DFT results

Ca2(Se2O5)(SeO3) (P-1) by DFT (r2SCAN) => single-crystal elastic constant C45 3.2 GPa, single-crystal elastic constant C46 -6.2 GPa, single-crystal elastic constant C56 -1.7 GPa
Ca3AgGa2 (Cmmm) by DFT (r2SCAN) => single-crystal elastic constant C44 35.7 GPa, single-crystal elastic constant C55 38.0 GPa, single-crystal elastic constant C66 10.5 GPa
Ba2Sr7 (P-3m1) by DFT (r2SCAN) => single-crystal elastic constant C11 24.7 GPa, single-crystal elastic constant C12 7.3 GPa, single-crystal elastic constant C13 3.7 GPa, single-crystal elastic constant C33 26.5 GPa, single-crystal elastic constant C44 6.0 GPa, single-crystal elastic constant C14 4.1 GPa
C11H9NO4 (P21) by r2SCAN+rVV10 => single-crystal elastic constant C44 8.1 GPa, single-crystal elastic constant C55 6.4 GPa, single-crystal elastic constant C66 15.9 GPa, single-crystal elastic constant C15 0.5 GPa, single-crystal elastic constant C25 -1.0 GPa, single-crystal elastic constant C35 4.1 GPa
orthorhombic PtSi (Pnma) by DFT (r2SCAN) => single-crystal elastic constant C44 93.3 GPa, single-crystal elastic constant C55 101 GPa, single-crystal elastic constant C66 53.7 GPa
YSc2Hf3N6 (C2/m) by DFT (r2SCAN) => single-crystal elastic constant C11 469 GPa, single-crystal elastic constant C12 115 GPa, single-crystal elastic constant C13 123 GPa, single-crystal elastic constant C22 469 GPa, single-crystal elastic constant C23 124 GPa, single-crystal elastic constant C33 449 GPa
ZrCo4P2 (P42/mnm) by DFT (r2SCAN) => single-crystal elastic constant C11 304 GPa, single-crystal elastic constant C12 165 GPa, single-crystal elastic constant C13 130 GPa, single-crystal elastic constant C33 362 GPa, single-crystal elastic constant C44 119 GPa, single-crystal elastic constant C66 140 GPa
LiHoW2O8 (P2/c) by DFT (r2SCAN) => single-crystal elastic constant C46 16.3 GPa